[HSE06 hybrid DFT] Si vacancy near the interface of a HfO₂/SiO₂ stack on Si(110), 2.8 Å into the Si from interface 1, the upper (110) face of Si against SiO2, at a site bonded to 4 Si (remark: one site in one model; a metastable level; includes a wider rearrangement of the stack; not converged with the cell's size; this method missed its lab check; includes rebonding): vertical charge transition level above the Si VBM (charge +2 → +1) = 1.08 eV, structural relaxation energy after vertical charging, q = +2 to q = +1 = 1.02 eV, vertical charge transition level above the Si VBM (charge +1 → +2) = -0.19 eV, structural relaxation energy after vertical charging, q = +1 to q = +2 = 0.24 eV, ΔQ between the relaxed geometries of charge states +2 and +1 = 15.4 amu^½ Å
[HSE06 hybrid DFT] nitrogen vacancy near the Si₃N₄/Si(111) interface, 0.8 Å into the amorphous Si3N4 from interface 1, at a site bonded to 3 Si (remark: one site in one model; one charge is only metastable; this method missed its lab check; includes rebonding): vertical charge transition level above the Si VBM (charge 0 → +1) = 0.22 eV, structural relaxation energy after vertical charging, q = 0 to q = +1 = 1.13 eV, ΔQ between the relaxed geometries of charge states +1 and 0 = 6.8 amu^½ Å
[HSE06 hybrid DFT] N on O's site near the interface of SiO2 on Si(001), 5.5 Å into the amorphous SiO2 from interface 2, at a site bonded to 2 Si (remark: one site in one model; this method missed its lab check): vertical charge transition level above the Si VBM (charge 0 → -1) = 1.20 eV, structural relaxation energy after vertical charging, q = 0 to q = -1 = 1.13 eV, ΔQ between the relaxed geometries of charge states 0 and -1 = 2.2 amu^½ Å
[HSE06 hybrid DFT] B interstitial near the Si₄O₅N₂–Si(001) interface, 0.5 Å into the amorphous Si4O5N2 from interface 2, bonded to 1 O + 2 Si at charge +1, bonded to 1 N + 1 O + 1 Si at charge -1 (remark: one site in one model; one charge is only metastable; its depth differs with its charge; this method missed its lab check; includes rebonding): vertical charge transition level above the Si VBM (charge 0 → +1) = 0.32 eV, structural relaxation energy after vertical charging, q = 0 to q = +1 = 0.94 eV, ΔQ between the relaxed geometries of charge states +1 and 0 = 12.8 amu^½ Å
[HSE06 hybrid DFT] nitrogen vacancy near the Si₂N₂O/Si(001) interface, 0.2 Å into the Si from interface 1, at a site bonded to 3 Si (remark: one site in one model; the defect moves or rebonds away from this site; this method missed its lab check; includes rebonding): vertical charge transition level above the Si VBM (charge 0 → +1) = -0.12 eV, structural relaxation energy after vertical charging, q = 0 to q = +1 = 0.78 eV, ΔQ between the relaxed geometries of charge states +1 and 0 = 10.7 amu^½ Å
[HSE06 hybrid DFT] H interstitial near the Al₂O₃–Si(001) interface, 0.5 Å into the amorphous Al2O3 from interface 1, the upper (001) face of Si against Al2O3, bonded to 1 O at charge +1, bonded to 1 Al at charge -1 (remark: one site in one model; one charge is only metastable; its rebonding leaves an atom further out short of a bond; its depth differs with its charge; this method missed its lab check; includes rebonding): vertical charge transition level above the Si VBM (charge 0 → +1) = 0.11 eV, structural relaxation energy after vertical charging, q = 0 to q = +1 = 1.03 eV, ΔQ between the relaxed geometries of charge states +1 and 0 = 8.7 amu^½ Å